We ran PBE on MnV3Fe4Co4Si4 in P-43m and found that its formation energy per atom is -0.47 eV per atom.
We ran PET-OMat-S (machine-learned potential) on GaAl3B2AsP5 in Cm and found that its formation energy per atom is -0.31 eV per atom.
We ran SevenNet-0 (machine-learned potential) on BaCaSn2O6 in Fm-3m and found that its formation energy per atom is -2.16 eV per atom.
When a free-standing 2D crystal of ordered Hf0.5Zr0.5SnS4 in Pm (layer count 1) is calculated with PBE+D3(BJ), the formation energy per atom is -1.00 eV per atom.